Calculated properties

amorphous In-Zn oxide (In:Zn = 1:1), In atom (bonded to 5 O; to 4 O without the defect; 3.93 Å from the defect) at an O vacancy holding one H (charge -1; as H on metal; the missing O was bonded to 2 In and 1 Zn; nearest metals In at 1.9 Å, Zn at 2.1 Å, In at 2.2 Å, In at 3.2 Å and Zn at 3.6 Å)
functional: r2SCAN
remark: such values missed their lab check, which had only other elements; a learned potential made the glass; the structure isn't a minimum in HSE06; it may ionize in a larger cell; metals trap two of the electrons, and in HSE06 such forms are almost never as stable as charge +1
¹¹⁵In NQCC (C_Q): -303 MHz
ηQ: 0.33

initially bare Ru(0001), after adsorbing 5.3 F per nm², 0.76 nm² cell
functional: r²SCAN+rVV10
mean Bader atomic charge qB of added fcc-site F bonded to 3 neighboring Ru: -0.66 e
average F-Ru bond length for added F at an fcc hollow site bonded to 3 Ru: 2.242 Å

bare Pt(111) slab, reaction MoO2Br2 → MoO2Br* + Br*, 1.07 nm² supercell
functional: rev-vdW-DF2//r²SCAN+rVV10
remark: r2SCAN+rVV10 missed its lab check on barriers; its electronic state is in doubt
transition-state energy relative to the separated reactants: -0.80 eV

the gas-phase reaction TaEt5 → TaHEt4 + C2H4
functional: ωB97M(2)//PBE0-D3(BJ)
remark: not checked against measurements
ΔH_rxn at 298 K: 106.5 kJ mol⁻¹

monoclinic AlCu (C2/m), anti-site disordering, long-range order parameter S = 0.90, with 1 fully ordered and 0 fully disordered, static lattice, directionally averaged
functional: PBEsol + Kubo-Greenwood
remark: not checked against measurements; over 15% unsure, as the sampled cells differ
residual resistivity ρ0: 10.9 micro-ohm cm

bare W(110), reaction Si2Cl6 → Si(SiCl3)Cl2* + Cl* at a full inhibitor layer of (dimethylamino)trimethylsilane (bound by SiMe3(NMe2) → SiC5H14N* + ½ H2; 2.0 per nm²), less one molecule per cell,, 1.48 nm² cell, gas at 10 Pa
functional: transition-state theory on rev-vdW-DF2//r²SCAN+rVV10
remark: not checked against measurements; an unconfirmed saddle; other bonds change too; with estimated vibrations
log10(k_rev/s⁻¹) at 400 °C: -1.3
log10 of the reactive sticking coefficient at 400 °C: 0.0

Sr-doped wurtzite ZnO with Sr on 4.17% of cation sites, fully relaxed, single Zn46Sr2O48 SQS
functional: r2SCAN
remark: not checked against measurements
piezoelectric coupling coefficient kt^2: 8.6 %

Ge-doped GaAs (F-43m, 8.1×10²⁰ cm⁻³, 3.7% of Ga sites substituted), neutral dopants on a regular lattice, r2SCAN cell of the dopant-free crystal
functional: r2SCAN
mean linear strain ε_lin if the fixed-cell constraint were released: 0.215 %
linear lattice strain per unit dopant concentration: 2.65 Å³

single tin adatom on suspended monolayer WSe2 (1H polytype) without defects
functional: rev-vdW-DF2 on r²SCAN+rVV10 geometries
remark: the same calculation in r2SCAN+rVV10 missed its lab check
E_ads at the most favorable site, referenced to the isolated atom, positive for binding: 0.97 eV
saddle-point energy for permeation relative to the free atom: 3.95 eV

alpha-aluminium oxide, Cl-Cl pair (Cl_O–Cl_O), defect charge of 0
functional: r2SCAN
remark: leaves out electrons in basins with no nucleus
Bader effective charge of an individual Al atom at a distance of 2.7 Å from the defect center: 2.49 e
Bader effective charge of an individual Al atom at a distance of 3.0 Å from the defect center: 2.49 e
Bader effective charge of an individual Al atom at a distance of 3.3 Å from the defect center: 2.49 e
Bader effective charge of an individual Al atom at a distance of 3.6 Å from the defect center: 2.49 e
average Bader charge of 2 O atoms 3.9 Å from the defect center: -1.71 e
Bader effective charge of an individual Al atom at a distance of 4.0 Å from the defect center: 2.33 e

monoclinic hafnium dioxide (P21/c), Ag interstitial migration, path: the lowest for long-range travel, charge +1
functional: HSE06
remark: a rival form or path lies close; not checked against measurements
lowest principal value of the elastic dipole difference, saddle point minus orientation-averaged ground state (positive = expansive): 1.4 eV
middle principal value of the elastic dipole difference between the transition state and the orientational average of the ground state, positive for expansion: 10.7 eV
largest principal value of the saddle-point elastic dipole tensor relative to the orientationally averaged ground-state dipole tensor (positive for lattice expansion): 16.7 eV

rock-salt YS (Fm-3m)
functional: RPBE
remark: not checked against measurements
spin-summed Fermi surface area: 29.9 Å⁻²
average carrier speed at the Fermi level: 9.05 ×10⁵ m/s
N(EF): 0.489 states/(eV atom)